Calculated properties

1. CMnY [P4_2/mmc]: DFT (LDA) (remark: not the ground state; doubtful: it includes the strain energy of another functional's geometry) heat of formation -0.06 eV atom⁻¹
2. double perovskite CoNbO6Sr2 [Fm-3m]: RPA@r2SCAN heat of formation -2.70 eV atom⁻¹
3. Cu2GeS2Te2Zn [C2]: PBEsol+D3(BJ) heat of formation -0.23 eV atom⁻¹
4. Al3As8Ga3In2 [P3m1], P3m1 configuration, 30% heteroatomic pairs: PET-MAD-S 1.6+D3(BJ) (machine-learned potential) heat of formation -0.45 eV atom⁻¹